bare, unpassivated amorphous InGaZnO4, surface Zn atom (bonded to 3 O, and to O of the adsorbate; 1.6 Å below the adsorbate-free surface's top heavy atom) beside reacted acetic acid (split into C2H3O2 (on In and Zn) and H (on O)), areal coverage of 0.86 per square nanometer by PBEsol ΔSCF on r²SCAN+rVV10 geometries (remark: its lab check passed, but had no case like this; one small patch, and a learned potential made the glass; other products may be lower) → zinc 2p3/2 core-electron binding energy shift (ΔCEBE) from the same level in the substrate 0.52 eV
hydroxylated wurtzite ZnO(0001), with 5.6 bridging OH per nm², surface Zn atom (bonded to 4 O; 1.2 Å below the adsorbate-free surface's top heavy atom; one of 3 alike) beside the adsorbed product of the step O-H* + GaEt3 → O-GaEt2* + C2H6, coverage 0.92 per nm² by PBEsol ΔSCF on r²SCAN+rVV10 geometries (remark: its lab check passed, but had no case like this; the slab has an unscreened polarization field; the slab's own field lowers the top's lines by roughly 0.2 eV against the substrate's; the product may have lower forms) → zinc 2p3/2 core-electron binding energy shift (ΔCEBE) from the same level in the substrate 0.48 eV